Computed values

Crystal  Space group  Functional  Lowest optical phonon at the zone centre (negative if imaginary) [cm⁻¹]
AsGa4P2Sb  R3m  PBEsol+D3(BJ)  40.12